Al(C₂H₅)₂ on Al-terminated NiAl(100) | rev-vdW-DF2 | q_Bader(ads) -0.48 e | change in work function due to adsorption of one adsorbate per 1.0 nm² -0.18 eV | upper end of the adsorbate's harmonic vibrational spectrum 2983 cm-1
atomic Cl adsorbed on Ru/Si-terminated CsCl-type RuSi(110) precovered with 6.2 CO per nm², cell cross-section 0.97 nm^2 | rev-vdW-DF2 (remark: the surface itself rearranges) | q_Bader(ads) -0.71 e | work-function difference between the surface with and without the adsorbate 0.13 eV | upper end of the adsorbate's harmonic vibrational spectrum 304 cm-1